Formula, Symmetry, Case, Theory, Remark, m_e* [m0]
CdBi2O4, C2/m, -, r²SCAN+rVV10, doubtful, 0.68
Cd3SnTe3S, Cm, on the lattice of Pb3SnTe3S, DFT-r2SCAN, -, 0.17
MgZnPbCrO6, "R3, #146", -, DFT-r2SCAN, doubtful, 2.21
CsCu2P (cesium copper phosphide), "I4_1/amd, #141", under 1 GPa, DFT-r2SCAN, -, 0.39
GaAlSTeSe, P1, -1.5% biaxial strain in the (100) plane, DFT-r2SCAN, -, 0.33
ordered In0.5Al0.5S, "Cm, #8", -, DFT-PBEsol, -, 0.21
SrGe3Te4, "Pm, #6", -, DFT-r2SCAN, doubtful, 0.27
half-Heusler TiPtGe, -, under +3.6% shear between [001] and [110], DFT-HSE06, doubtful: the result may have an error that comes from the set-up or the analysis, 1.99
Li4H16As3PC4O12, "P1, #1", -, TASK, -, 0.83
Cd2GeSiN4, "I-42m, #121", "under biaxial strain of +3% in the (001) plane, other dimensions fixed", MS-B86bl, doubtful: the gap is so narrow that the bands may be inverted, 0.10
Y2Si2O7, "P2_1/m, #11", +1% isotropic strain within the (010) plane, DFT-PBEsol, -, 0.47
InGaSSe, "Pmn2_1, #31", "under biaxial strain of +2% in the (001) plane, other dimensions fixed", DFT-PBEsol, doubtful: it relaxed to a cell whose proportions differ from the given one's by over 8%, 0.25
Cd3Zn2Te4Se, "Cm, #8", under 1.5 GPa, DFT-PBEsol, -, 0.07
Y6WO12 (yttrium tungsten oxide), "R-3, #148", -, DFT-r2SCAN, doubtful, 6.12
Bi2Si2O7, "C2/m, #12", "under biaxial strain of +1% in the (001) plane, other dimensions fixed", DFT-PBEsol, -, 0.75
BaAl2ZrO6 (barium aluminum zirconium oxide), "P2_1/c, #14", under 2.5 GPa, r²SCAN+rVV10, doubtful, 0.92